First-principles data

BiAgRb2Cl6 (I4/m, #87)
functional: r²SCAN shifted to the HSE06 gap + SOC
onset of direct absorption at 1 per μm: 2.93 eV
calculated onset above band gap: 0.37 eV
onset of direct absorption at 10 per μm: 3.06 eV
direct absorption at 589 nm: 0.00 per μm
efficiency of an ideal solar cell 0.5 μm thick by direct absorption: 4.6 %

PaCr2Li2O7 (Cm, #8)
functional: r²SCAN+U shifted to the HSE06 gap
refractive index at 589 nm (perpendicular to the ab plane): 2.33
refractive index at 589 nm (along b): 2.46
refractive index at 589 nm (along a): 2.81

YbPdZn (Pnma)
functional: DFT-r2SCAN
formation energy: -0.7 eV/atom

W4B3 (C2/m, #12)
functional: DFT-r2SCAN
elastic constant (C11): 537 GPa
elastic constant (C12): 207 GPa
elastic constant (C13): 297 GPa
elastic constant (C22): 524 GPa
elastic constant (C23): 236 GPa
elastic constant (C33): 448 GPa